Computed values

With HSE06-D3(BJ)//r2SCAN+rVV10, we obtain for the etch step (*O)2Si(OH)2 + HCOOH(g) → (*O)Si(OCHO)(OH)2 + *OH (HCOOH breaking the Si-O back bond; once the site has reacted with 1 H2O) on amorphous SiO$_2$ surface with a coverage of 4.1 OH/nm² (at the Si that starts bonded to O at 1.61, O at 1.63, O at 1.63 and O at 1.63 Å, whose 1.63 Å bond breaks, 1.45 nm² cell) (remark: r2SCAN+rVV10 missed its lab check on barriers; one patch of a glass that a learned potential made; one site of one small amorphous model; the surface is metastable, as it has a lower form) an activation energy from the adsorbed state of 1.49 eV, an energy of the transition state with respect to the infinitely separated reactants of 0.62 eV and an energy barrier for the reverse reaction of 0.61 eV.
Calculations on an ordered monolayer of the phosphonic acid C11H26NO3P (R-PO(OH)2 → RPO3H* + ½ H2, R = 11-aminoundecyl) on Cu(111) (clean surface) with optB88-vdW on rev-vdW-DF2 geometries (remark: not checked against measurements; a small difference, which magnifies errors) yield a differential reaction energy per molecule from 3.64 to 4.55 molecules/nm² (negative = favorable) of -3.0 eV and a differential reaction energy per molecule from 4.55 to 5.21 molecules/nm² (negative = favorable) of -2.8 eV.
With r2SCAN+rVV10, we obtain for the reaction [C2H3O2]* + HfCp2Cl2 → Cl* + [C2H3O2]Hf(C5H5)2Cl (HfCp2Cl2 = dichlorobis(cyclopentadienyl)hafnium) at a full inhibitor layer of acetic acid (bound by AcOH + NH2* → C2H3O2* + NH3; 4.3 per nm²) on amorphous Si$_3$N$_4$ surface with 4.3 NH$_2$ nm⁻² and 4.3 NH nm⁻² (1.16 nm² cell) (remark: not checked against measurements; its edge-sharing tetrahedra may be unusually reactive; one patch of a glass that a learned potential made; the slab has a lower form) a reaction energy including product desorption, relative to the separated reactants of 1.45 eV.
Calculations on N bound to a monovacancy in Rh (Fm-3m, cubic) (N next to 5 Rh, including the vacancy's formation, N taken from NH3 with release of H2) with PBEsol on rescaled r2SCAN geometries (remark: not checked against measurements) yield a solution energy without ZPE correction of 3.94 eV and a solution energy including r2SCAN zero-point energy of 3.52 eV.